Calculated properties

| Compound | Space group | Case | Theory | Remark | Result |
|---|---|---|---|---|---|
| interstitial O in non-crystalline Ga-Zn oxide of metal ratio Ga:Zn = 5:1 | - | at a site where it rests at charge 0 as a peroxide ion, with O bonded to Ga at 1.90 Å, Ga at 2.23 Å, Zn at 2.36 Å, and O bonded to Ga at 1.96 Å, Ga at 2.08 Å | DD-PBE0 | a learned potential made the glass; not checked against measurements, and a related check on crystals missed; a single hole may be bound too weakly; one site in one model; a lower form exists | charge-state transition level (−/2−) under the CBM 2.75 eV; charge-state transition level (−/2−) referenced to the VBM 2.20 eV |
| interstitial H in non-crystalline In-Si oxide of metal ratio In:Si = 5:1 | - | 155-atom supercell, sample 1 | DFT (r2SCAN) | a learned potential made the glass; not checked against measurements; the RPA puts such levels lower in energy; the trap may ionise in a larger cell | depth of the thermodynamic transition level ε(+1/-1) below the CBM, using the most stable site for each charge -0.82 eV |
| macedonite (PbTiO₃) | - | C substitutional on Ti | DD-RSH-CAM | - | charge-state transition level (0/2−) under the CBM 0.36 eV |
| B-Nb₂O₅ | C2/c, no. 15 | Mo in an interstitial position | hybrid DFT (HSE06) | a lower state may be missing; less sure for a partly filled d or f shell; the host's gap is unsure; this method missed its lab check | donor ionization energy (+/0) 0.56 eV |
| interstitial oxygen in amorphous InGaZnO₄ | - | site whose relaxed geometry at charge 0 is a peroxide anion, cation neighbors Ga at 1.95 and 2.16 Å for one O, Zn at 1.99 Å and Ga at 2.03 Å for its partner | HSE06 (relaxed in HSE06) | a learned potential made the glass; not checked against measurements, and a related check on crystals missed; one site in one model; includes a lasting rearrangement of the glass | charge-state transition level (0/−) under the CBM -0.11 eV |
| interstitial H in non-crystalline In-Hf oxide of metal ratio In:Hf = 5:1 | - | averaged across samples | HISS | a learned potential made the glass; not checked against measurements; some of its traps are shallow in r2SCAN, and may ionise in a larger cell | depth of the thermodynamic transition level ε(+1/-1) below the CBM, using the most stable site for each charge -0.36 eV |
| vacant O site in amorphous In–Ga–Sn oxide (In:Ga:Sn = 4:1:1) | - | O environment 3In + 1Ga, 3-site mean | hybrid DFT (HSE06) | a learned potential made the glass; not checked against measurements; the RPA puts such levels lower in energy; leaves out sites that trap nothing; some of its traps are shallow in r2SCAN, and may ionise in a larger cell | charge-state transition level (2+/0) under the CBM -0.66 eV; trap depth below EC of the (+2/0) level, after any downhill migration hop in each charge state -1.01 eV; E_CBM − E(+2/0) with both charge states at the same site -0.35 eV |
| platinum atom replacing molybdenum in a free-standing 2H-MoSe₂ monolayer | - | - | rev-vdW-DF2 | such values missed their lab check | charge-state transition level (0/−) under the CBM 0.44 eV |
| ferroelectric orthorhombic ZrO₂ | - | Y substitutional on Zr | DD-RSH-CAM | this method missed its lab check | charge-state transition level (+/−) under the CBM 4.95 eV |
| Cl_O in amorphous Ga-Zn oxide (Ga:Zn = 1:5) | - | averaged over sites | DD-PBE0 | a learned potential made the glass; not checked against measurements; some of its traps are shallow in r2SCAN, and may ionise in a larger cell | charge-state transition level (+/−) under the CBM 0.09 eV |
| Ru_N in free-standing monolayer h-BN | - | - | dielectric-dependent range-separated hybrid r²SCAN | the conduction band edge is a weakly bound state; such values missed their lab check | donor ionization energy (+/0) 5.62 eV; charge-state transition level (0/−) under the CBM 2.56 eV |
| F on O's site in amorphous In-Zn oxide (In:Zn = 1:3) | - | at an O site originally bonded to Zn at 1.95 Å, Zn at 2.00 Å, Zn at 2.03 Å, In at 2.05 Å | DD-PBE0 | a learned potential made the glass; not checked against measurements; one site in one model; one of its charges may have a lower form; includes a lasting rearrangement of the glass | charge-state transition level (+/−) under the CBM -1.30 eV |
| one H sitting in an O vacancy of amorphous In-Ta oxide having In:Ta = 5:1 | - | averaged over sites | DD-PBE0 | a learned potential made the glass; not checked against measurements; single trapped electrons weren't searched, and may be lower in hybrids; at some sites another trap is over 1 eV lower | charge-state transition level (+/−) under the CBM -0.38 eV; trap depth below EC of the (+1/-1) level, after any downhill migration hop in each charge state -0.51 eV |
| an interstitial O2 molecule in amorphous In-Ga-Zn oxide (In:Ga:Zn = 2:1:1) | - | at a site beside a void where it rests at charge 0 as a triplet O2 molecule, with O bonded to In at 2.56 Å, and O bonded to no metal | HISS | a learned potential made the glass; not checked against measurements, and a related check on crystals missed; one site in one model | charge-state transition level (0/2−) under the CBM 1.07 eV; charge-state transition level (0/−) under the CBM 1.29 eV; charge-state transition level (−/2−) under the CBM 0.85 eV |
| F on O's site in amorphous Ga-Zn oxide (Ga:Zn = 1:1) | - | at an O site originally bonded to Ga at 1.84 Å, Ga at 1.89 Å, Zn at 1.91 Å | HSE06 (relaxed in HSE06) | a learned potential made the glass; not checked against measurements; one site in one model; one of its charges may have a lower form; includes a lasting rearrangement of the glass | charge-state transition level (+/−) under the CBM -0.11 eV |
| 2H-MoS₂ | P6₃/mmc, no. 194 | Co in an interstitial position | DD-RSH-CAM | a lower state may be missing; less sure for a partly filled d or f shell; a charge may not be stable; this method missed its lab check | donor ionization energy (+/0) 0.19 eV; charge-state transition level (0/−) under the CBM 0.07 eV |
| F_O in amorphous Ga-Zn oxide (Ga:Zn = 2:1) | - | O site, first coordination shell in the undefected structure: 2 Ga (1.80, 1.84 Å) + 1 Zn (2.13 Å) | HISS | a learned potential made the glass; not checked against measurements; one site in one model; one of its charges may have a lower form; the ion has left its site, so it's more like an interstitial near a neutral vacancy | charge-state transition level (+/−) under the CBM 0.18 eV |
| interstitial O in amorphous Ga-Zn oxide (Ga:Zn = 1:2) | - | at a site where it rests at charge 0 as a peroxide ion, with O bonded to Zn at 1.96 Å, Ga at 1.98 Å, and O bonded to Ga at 1.89 Å, Zn at 2.08 Å | HISS | a learned potential made the glass; not checked against measurements, and a related check on crystals missed; one site in one model | charge-state transition level (0/2−) under the CBM 2.11 eV; charge-state transition level (0/2−) referenced to the VBM 1.55 eV |
| interstitial H in amorphous In-Sn-Zn oxide (In:Sn:Zn = 4:1:1) | - | 150-atom sample no. 6 | hybrid DFT (HSE06) | a learned potential made the glass; not checked against measurements; the RPA puts such levels lower in energy | conduction band minimum minus the (+1/-1) transition level from the lowest formation energy over sites in each charge state (only the hydride included for -1) -1.52 eV; depth of the thermodynamic transition level ε(+1/-1) below the CBM, using the most stable site for each charge -1.01 eV |
| interstitial O in amorphous In-Ga-Zn oxide (In:Ga:Zn = 1:3:2) | - | at a site where it rests at charge 0 as a peroxide ion, with O bonded to Ga at 1.92 Å, Zn at 2.12 Å, and O bonded to Ga at 1.89 Å, Zn at 2.00 Å | hybrid DFT (HSE06) | a learned potential made the glass; not checked against measurements, and a related check on crystals missed; a single hole may be bound too weakly; one site in one model; includes a lasting rearrangement of the glass | charge-state transition level (−/2−) under the CBM 1.53 eV; charge-state transition level (−/2−) referenced to the VBM 1.28 eV |
| an adatom of P on free-standing monolayer phosphorene | - | - | r²SCAN+rVV10 | such values missed their lab check | charge-state transition level (0/−) under the CBM 0.03 eV |
| vacant O site in amorphous In–Si–Zn oxide (In:Si:Zn = 3:1:2) | - | averaged over sites | DD-PBE0 | a learned potential made the glass; not checked against measurements; leaves out sites that trap nothing, so probably too deep for the whole film; some of its traps are shallow in r2SCAN, and may ionise in a larger cell | charge-state transition level (2+/0) under the CBM 0.20 eV; trap depth below EC of the (+2/0) level, after any downhill migration hop in each charge state 0.16 eV; E_CBM − E(+2/0) with both charge states at the same site 0.42 eV |
| interstitial O in amorphous In-Ga oxide (In:Ga = 1:1) | - | at a site where it rests at charge 0 as a peroxide ion, with O bonded to Ga at 1.94 Å, In at 2.27 Å, and O bonded to Ga at 1.89 Å, Ga at 2.07 Å | HISS | a learned potential made the glass; not checked against measurements, and a related check on crystals missed; a single hole may be bound too weakly; one site in one model | charge-state transition level (0/−) under the CBM 0.58 eV; charge-state transition level (−/2−) under the CBM 1.53 eV; acceptor ionization energy (0/−) 3.04 eV; charge-state transition level (−/2−) referenced to the VBM 2.09 eV |
| N on O's site in amorphous In-Ga-Zn oxide (In:Ga:Zn = 4:1:1) | - | at an O site originally bonded to In at 2.04 Å, In at 2.09 Å, In at 2.12 Å | DFT (r2SCAN) | a learned potential made the glass; not checked against measurements, and a related check on crystals missed; the RPA puts such levels lower in energy; one site in one model | charge-state transition level (+/−) under the CBM 0.04 eV |
| orthorhombic Si₂CN₄ | Aea2, no. 41 | B in an interstitial position | DD-RSH-CAM | a lower state may be missing; a charge may not be stable; this method missed its lab check | donor ionization energy (+/0) 3.20 eV; charge-state transition level (0/−) under the CBM 3.19 eV; charge-state transition level (−/2−) under the CBM 1.67 eV |
| interstitial O in non-crystalline In-Zn oxide of metal ratio In:Zn = 5:1 | - | at a site where it relaxes in charge state 0 to a peroxide ion, with O–In bonds of 2.19, 2.20 and 2.64 Å on one O and 2.13 and 2.29 Å on the other | HSE06 (relaxed in HSE06) | a learned potential made the glass; not checked against measurements, and a related check on crystals missed; one site in one model; a lower form of another sort isn't counted | charge-state transition level (−/2−) under the CBM 0.99 eV; charge-state transition level (−/2−) referenced to the VBM 1.01 eV |
| ferroelectric LiTaO₃ | R3c, no. 161 | C in an interstitial position | DD-RSH-CAM | a lower state may be missing; this method missed its lab check | charge-state transition level (4+/0) under the CBM 1.71 eV |
| interstitial O in amorphous In-Ga-Zn oxide (In:Ga:Zn = 4:2:3) | - | at a site where it rests at charge 0 as a peroxide ion, with O bonded to In at 2.14 Å, In at 2.25 Å, In at 2.34 Å, and O bonded to In at 2.15 Å | HSE06 (relaxed in HSE06) | a learned potential made the glass; not checked against measurements, and a related check on crystals missed; one site in one model | charge-state transition level (0/−) under the CBM 0.32 eV; acceptor ionization energy (0/−) 1.95 eV |
| interstitial O in amorphous In-Ga-Zn oxide (In:Ga:Zn = 3:2:1) | - | at a site where it rests at charge 0 as a peroxide ion, with O bonded to In at 2.28 Å, In at 2.43 Å, In at 2.49 Å, and O bonded to In at 2.14 Å, In at 2.20 Å, In at 2.43 Å | HSE06 (relaxed in HSE06) | a learned potential made the glass; not checked against measurements, and a related check on crystals missed; one site in one model; a lower form of another sort isn't counted | charge-state transition level (0/−) under the CBM 1.07 eV; charge-state transition level (−/2−) under the CBM 1.73 eV; acceptor ionization energy (0/−) 1.42 eV; charge-state transition level (−/2−) referenced to the VBM 0.76 eV |
| interstitial O in non-crystalline In-Ga oxide of metal ratio In:Ga = 3:1 | - | site whose q = 0 relaxed structure is a peroxide, cation distances 2.11 Å (In) and 2.13 Å (In) for one O, 2.12 Å (In) and 2.14 Å (Ga) for the other | HSE06 (relaxed in HSE06) | a learned potential made the glass; not checked against measurements, and a related check on crystals missed; the RPA puts such levels lower in energy; one site in one model; includes a lasting rearrangement of the glass | charge-state transition level (0/2−) under the CBM 0.83 eV |
| F on O's site in amorphous In-Ga-Zn oxide (In:Ga:Zn = 2:2:1) | - | at an O site originally bonded to In at 2.05 Å, In at 2.07 Å, In at 2.14 Å | HISS | a learned potential made the glass; not checked against measurements; one site in one model; one of its charges may have a lower form; includes a lasting rearrangement of the glass | charge-state transition level (+/−) under the CBM -0.71 eV |
| interstitial O in non-crystalline In-Zn oxide of metal ratio In:Zn = 2:1 | - | site whose relaxed geometry at charge 0 is a peroxide anion, cation neighbors In at 2.11 and 2.23 Å for one O, Zn at 1.97 Å and In at 2.20 Å for its partner | hybrid DFT (HSE06) | a learned potential made the glass; not checked against measurements, and a related check on crystals missed; the RPA puts such levels lower in energy; one site in one model; includes a lasting rearrangement of the glass | charge-state transition level (0/2−) under the CBM 0.74 eV |